Calculated properties

Crystal  Case  Theory  Remark  net growth per cycle (GPC) of Co at 300 °C [atoms/nm²]  net growth per cycle (GPC) of Si at 300 °C [atoms/nm²]  net growth per cycle (GPC) of Co at 400 °C [atoms/nm²]  net growth per cycle (GPC) of Si at 400 °C [atoms/nm²]
thermal ALD cycle Co2(CO)8 → purge → SiH3N(CH3)2 → purge for CoSi2 on the Si-terminated (111) surface of CoSi2  doses: 10 Pa for 2 s then 100 Pa for 10 s, with 5 s purges  a mean-field microkinetic model on r²SCAN+rVV10//rev-vdW-DF2 (worse than guessing on published processes)  this model missed its lab check; growth from the precursor alone may be false; the model has no sink for the precursor's carbon, so any that stays limits growth; saturation is unsure, as dense layers rebuild the surface; unlimited, CVD-like growth from an endless supply of gas, with solid C favoured  24  47  870  1700